With PET-OMat-S (machine-learned potential), we obtain for Sc3As2S in P6_3/mmc, No. 194 a formation energy of -1.53 eV/atom.
Calculations on IrCoCu2Al6 in P-3m1, No. 164 (P-3m1 site ordering, fraction of unlike pairs = 0%) with r2SCAN yield a formation energy of -0.52 eV/atom.
With PET-OMat-S (machine-learned potential), we obtain for Co3Pt in I4/mmm, No. 139 a formation energy of -0.06 eV/atom.
Calculations on Rh3Ni3Ag2Al8 in P4/mmm, No. 123 with PBEsol yield a formation energy of -0.62 eV/atom.
With BEEF-vdW, we obtain for SrBi3Fe3TiO12 in R3 (remark: doubtful: it includes the strain energy of another functional's geometry) a formation energy of -1.70 eV/atom.
Calculations on LiVPb2O6 in R3, No. 146 with LDA (remark: doubtful: it includes the strain energy of another functional's geometry) yield a formation energy of -1.94 eV/atom.
With HSE06, we obtain for Fe3ZnCd2 in P4/mmm, No. 123 (remark: doubtful: it includes the strain energy of another functional's geometry) a formation energy of 0.22 eV/atom.
With r²SCAN+D3(BJ), we obtain for Mg2AgH5 in Cmcm a formation energy of -0.04 eV/atom.
Calculations on NbNiSi in Pnma, No. 62 with SevenNet-0 (machine-learned potential) yield a formation energy of -0.74 eV/atom.
Calculations on WNi5Al4 in P4/mmm, No. 123 with r2SCAN yield a formation energy of -0.51 eV/atom.
With PBE, we obtain for Tb2V2Hg in P2/m, No. 10 a formation energy of 0.08 eV/atom.
With r2SCAN, we obtain for ScCr5 in C2/m, No. 12 a formation energy of 0.48 eV/atom.